compound & space group & system & theory & calculated bandgap [eV] \\
\hline
Pd$_{3}$Au$_{2}$Al (010) & No. 65 & 6.2 Å thin film & HSE06 & 0.00 \\
InAl2Ga3Se5S & Cm & - & LDA & 1.07 \\